DFT-PBE predicts that ordered Ge0.5Si0.5O2 (Cc) has a CBM effective mass of 0.57 m_e. DFT-PBE predicts that Rh2Co4Ni intermetallic (Imm2) (under biaxial strain of -2.4% in the (100) plane, other dimensions fixed) has a calculated E_gap of 0.0 eV. rVV10 predicts that SbBN2 (C2/m) (+2.4% equibiaxial strain in (100)) has an energy relative to the unstrained structure of 17.77 meV per atom and an average in-plane stress (tensile positive) of 8.133 GPa. PET-MAD-S 1.6+D3(BJ) (machine-learned potential) gives ordered ZnS0.5Te0.5 (P3m1) an elastic constant C44 of 23.25 GPa, a Poisson's ratio (Hill) of 0.301, a speed of sound (longitudinal, polycrystalline) of 4.375 km/s, a speed of sound (shear waves, polycrystal) of 2.335 km/s and a Debye characteristic temperature from elastic data of 271.0 K. WC predicts that TiSi (Cmmm) (+1% uniaxial strain along [010]) has a density of states within about 0.2 eV of the Fermi energy of 0.605 states/eV per atom. DFT-PBE predicts that the molybdenum germanide Mo5Ge3 (I4/mcm) (-0.8% equibiaxial strain in (001)) has a unit-cell parameter a of 9.813 Å, a lattice constant c of 5.026 Å, a crystal density of 9.575 g cm⁻³, an average nearest-neighbour interatomic distance of 2.562 Å, a minimum first-shell coordination distance d_min of Ge of 2.513 Å and a maximum distance from Ge to its first-shell neighbors of 2.851 Å. Experiment gives unstrained Mo5Ge3 (W5Si3 type, I4/mcm) a = 9.837, c = 4.973 Å. DFT-PBEsol predicts that the copper cobalt bismuth oxide CuCo2BiO4 (C2/m) has a unit-cell parameter a of 12.76 Å, a b of 2.930 Å, a lattice constant c of 4.839 Å, a crystal density of 8.411 g cm⁻³, an average nearest-neighbour interatomic distance of 1.968 Å and a cell angle beta (conventional cell) of 97.53 deg. PBE+U gives Li4Ti5V3O16 (Cm) a formation energy from the elements of -3.0 eV atom⁻¹. DFT-PBEsol gives the indium gallium aluminum phosphide In3Ga2AlP6 (Cm) (uniaxially strained by -1% along [100]) a calculated smallest direct gap of 0.978 eV. PBE0@PBE gives the silver zinc tin sulfide Ag2ZnSnS4 (Pmn21) a calculated E_gap of 2.2 eV. PET-OMat-S (machine-learned potential) predicts that Ag2In intermetallic (P63/mmc) has a mean atomic volume of 20 Å3/atom. DFT (LDA) gives the cesium manganese telluride Cs2MnTe2 (Ibam) (uniaxially strained by -3% along [010]) a magnetic moment of 1.0 μB/atom.